First-principles data

With PBE0-D4//rev-vdW-DF2, we obtain for the sublimation 1/2 In2(mmp)2(Me)4(s) → InC7H17O2(g) (2 formula units per primitive cell of the P21/c molecular crystal) (remark: the same calculation in rev-vdW-DF2 missed its lab check on differences between like compounds) a static-lattice sublimation energy of 141.9 kJ mol⁻¹ and a ΔH_sub(298 K) estimated as ΔE_static − 2RT of 136.9 kJ mol⁻¹.
Calculations on O bound to the Si vacancy in Pd2Si (P-62m) (the lowest of the inequivalent Si sites, O next to 1 Si, host Si displaced off the lattice sites) with r2SCAN yield a d_min(O-Si) of 1.67 angstrom and a d(O–V_Si) with the vacancy at the nearest ideal Si site of 0.67 angstrom.
Calculations on the reaction N-H* + Hf(OtBu)4 → N-Hf(OtBu)3* + tBuOH (Hf(OtBu)4 = tetrakis(tert-butoxo)hafnium) at a full inhibitor layer of acetic acid (bound by AcOH + NH2* → C2H3O2* + NH3; 4.3 per nm²), less one molecule per cell, on amorphous Si3N4 surface with 4.3 NH2 nm⁻² and 4.3 NH nm⁻² (at a gas pressure of 10 Pa, in a 1.16 nm² simulation cell) with transition-state theory on r2SCAN+rVV10 (remark: not checked against measurements; its edge-sharing tetrahedra may be unusually reactive; one patch of a glass that a learned potential made; the slab has a lower form; with estimated vibrations) yield a log k_b (base 10, backward reaction, s⁻¹) at 250 °C of 9.6 and a decadic logarithm of the reaction probability per incident molecule at 250 °C of -21.3.
With HSE06 ΔSCF on r2SCAN+rVV10 geometries, we obtain for a Si atom (in C4H12NOSi; bonded to H, O and N, and to O of the surface) of the adsorbed product of the step O-SiH2(NEt2)* + N2O → O-SiH(NEt2)(OH)* + N2 (earlier: SiH2(NEt2)2 binds at O-H and loses NEt2 as HNEt2) on OH-terminated α-cristobalite SiO2(101) bearing 4.9 single Si–OH groups per square nanometer (coverage 0.61 × 10¹⁴ cm⁻²) (remark: not checked against measurements; the product may have lower forms) a core-level Si 2p3/2 binding-energy shift (relative to Si bonded to 2 H and 2 N in gaseous SiH2(NEt2)2) of 1.45 eV.
Calculations on an O atom (in C9H24NO3Si, which has no bond to the surface; bonded to C and Si; one of 3 alike) of reacted (3-aminopropyl)triethoxysilane (turned into C9H24NO3Si (with H from the slab, with no bond to the surface)) on Ru(0001), with a full layer of H in fcc hollows (coverage 0.63 per nm²) with RPBE ΔSCF on r2SCAN+rVV10 geometries (remark: not checked against measurements; other products may be lower; the hole is probably overscreened in this small cell) yield a core-level O 1s binding-energy shift (relative to O bonded to C and Si in gaseous APTES, after adding the adsorbate-free surface's work function) of 1.09 eV.
Calculations on Pt migration by the vacancy mechanism in MoSi2 (I4/mmm) (on Mo's site, paired with a vacancy of Mo) with optB86b-vdW on r2SCAN geometries (remark: the same calculation in r2SCAN missed its lab check; may not be converged with the cell's size; an upper bound) yield a Q at fixed vacancy concentration of 5.55 eV.
Calculations on an ordered monolayer of the carboxylic acid C12H24O2 (R-COOH → RCOO* + H*, R = undecyl, H* on a surface anion) on clean Cu2O(111) surface (3.23 molecules/nm², 1 per cell) with optB88-vdW on rev-vdW-DF2 geometries (remark: this kind of calculation missed its lab check; such changes were mostly too negative; a non-stoichiometric surface may be more stable; protons moved, so the layer isn't quite the equation's product; includes a rearrangement of the surface) yield a WF shift vs. uncoated substrate (flat-band vacuum-level step) of -1.36 eV.
With PBE0-D3(BJ)//ωB97X-D3(BJ), we obtain for O⁻ formation from gaseous SiOCl(OH) by electron-induced ion-pair dissociation, leaving SiCl(OH)⁺ (remark: not checked against measurements) an E_th (thermochemical, 0 K) of 13.31 eV.
Calculations on the 180° polarization domain wall on (21-30) in wurtzite-structure AlN (an IDB* broken by a kink at every 2.5 cells, which steps forward by shifting these kinks along, with both directions across the polar axis strained by +4%) with HSE06 on r2SCAN+rVV10 geometries (remark: not checked against measurements; small changes of the gap are unreliable) yield a calculated energy gap (of a single domain, on the supercell's k-mesh) of 4.8 eV, a calculated energy gap (with the walls, on the supercell's k-mesh) of 4.7 eV, an E_VBM − E_VBM(single domain) of 0.07 eV and a CBO relative to a single domain of -0.03 eV.
Calculations on the reaction O-H* + HfCl4 → O-HfCl3* + HCl at a full inhibitor layer of acetic acid (bound by AcOH + OH* → C2H3O2* + H2O; 3.9 per nm²), less one molecule per cell, on OH-terminated amorphous Ta2O5 (4.7 OH nm⁻²) (at a gas pressure of 10 Pa, in a 1.27 nm² simulation cell) with transition-state theory on HSE06-D3(BJ)//r2SCAN+rVV10 (remark: not checked against measurements; one patch of a glass that a learned potential made; the slab has a lower form; with estimated vibrations) yield a k_B T² d ln k/dT for the reaction from the adsorbed state at 250 °C of 0.45 eV, a log10[k(250 °C)/s⁻¹] for the adsorbed precursor state reacting of 8.8 and a decadic logarithm of the reaction probability per incident molecule at 250 °C of 0.0.
Calculations on the reaction Ru(EtCp)2 → C14H17Ru* + H* (by C-H scission; Ru(EtCp)2 = bis(ethylcyclopentadienyl)ruthenium) at a full inhibitor layer of 3-hexyne (bound by hexyne → C6H9* + ½ H2; 3.4 per nm²), less one molecule per cell, on bare Co(0001) surface (simulation cell cross-section 1.47 nm²) with optB88-vdW//r2SCAN+rVV10 (remark: not checked against measurements) yield an energy of the transition state with respect to the separated reactants of 0.03 eV, an activation barrier from the adsorbed state of 1.03 eV, a transition-state destabilization by the inhibitor (positive if raised), inhibited minus uninhibited surface at their respective best sites of 0.48 eV and a reaction energy from the separated reactants to the adsorbed products of -0.36 eV.
Calculations on a Fe-on-Si substitution in 4H-SiC (4H polytype, charge +1, spin 3/2, on the hexagonal site of Si, about C3v symmetry, nucleus: Si with 4 C at 1.87 to 1.91 Å, 3.09 Å from the atom with the most spin, mean of 6 alike) with DD-PBE0 on HSE06 geometries (remark: the ground state is unsure; the isotropic part lacks core polarization) yield an isotropic hyperfine interaction with the ²⁹Si nucleus of -8.89 MHz and an anisotropic ²⁹Si hyperfine constant b (A∥ = a + 2b) of -0.78 MHz.
Calculations on the reaction C6H6* → cyclo[CCHCHCHCHCH]* + H* on Si-terminated C54-TiSi2(111) with RPBE//rev-vdW-DF2 (remark: the reactant is unbound in this method, so this means little) yield a reaction barrier measured from the adsorbed reactant of 1.25 eV.
Calculations on a Ga atom (bonded to 4 O; 2.72 Å from the defect) at an O vacancy (charge +2; the missing O was bonded to 1 In and 2 Ga; nearest metals Ga at 2.2 Å, In at 2.5 Å, Ga at 2.7 Å, Ga at 3.2 Å and In at 3.7 Å) in a-InGaZnO4 (cooling rate 3 K/ps) with LAK on r2SCAN geometries (remark: such values missed their lab check; a learned potential made the glass; includes a lasting rearrangement of the glass) yield a quadrupole interaction constant C_Q of the ⁷¹Ga nucleus of 15.7 MHz.
Calculations on the reaction Hf(NMe2)4 → C8H23HfN4* + H* (by C-H scission; Hf(NMe2)4 = tetrakis(dimethylamido)hafnium) at a full inhibitor layer of acetylacetone (enol) (bound by Hacac → C5H7O2* + ½ H2; 3.3 per nm²), less one molecule per cell, on bare Mo(110) surface (at a gas pressure of 10 Pa, in a 1.54 nm² simulation cell) with transition-state theory on optB88-vdW//r2SCAN+rVV10 (remark: not checked against measurements; assumes that the H is carried off; from a constrained structure, not a true saddle; with estimated vibrations) yield a log10 of the net rate per site in s⁻¹ at 150 °C, ignoring competing reactions of -4.3, a log10 of the net rate per site in s⁻¹ at 250 °C, ignoring competing reactions of -4.7 and a log10 of the net rate per site in s⁻¹ at 350 °C, ignoring competing reactions of -4.9.
Calculations on Pt5AgSi (P4/mmm) (single-crystalline, (001) top surface, I ∥ [100], specularity parameter p = 0 at all surfaces) with r2SCAN + a Boltzmann size-effect model (remark: not checked against measurements; its bulk resistivity comes from a calculation that missed its lab check) yield a thin-film resistivity at 295 K and 5 nm thickness of 19.3 μΩ·cm, a thin-film resistivity at 295 K and 10 nm thickness of 16.0 μΩ·cm and a thin-film resistivity at 295 K and 20 nm thickness of 14.1 μΩ·cm.